According to PBE, K4Mn3F12 in No. 139 has a largest atomic moment of 3.61 μB, a magnetisation of 0.00 T and a lead of parallel spins over the best other order of -13 meV per magnetic atom. At the diffusion Monte Carlo on cohesion (with LDA's fixed nodes, against r2SCAN) level, Si2BON3 in No. 155 shows a correction by diffusion Monte Carlo to the cohesive energy of 0.06 eV per atom. According to r2SCAN, GeSi4O10 in No. 124 has a volume of 17.4 Å³ per atom. According to r2SCAN+D4, NbSeOF7 in No. 1 has a lattice energy of 98.0 kJ/mol.